First-principles data

Crystal & Symmetry & System & Theory & Remark & Average DOS within approximately ±0.2 eV of the Fermi level [states/eV per atom] \\
\hline
Ta6WMo & I4/mmm & (100) surface, 11.4 Å film & HISS & doubtful & 0.780 \\
(100) Au$_{5}$MgSr surface & I$\bar{4}$m2 & 14.3 Å slab & HSE12 & - & 0.205 \\
(110) Heusler GaNi$_{2}$Zr surface & - & 8.5 Å slab & PBEsol & - & 0.611 \\
(10$\bar{1}$0) Zn$_{2}$IrSr surface & P6$_{3}$/mmc & 7.4 Å slab & PBEsol & doubtful & 0.358 \\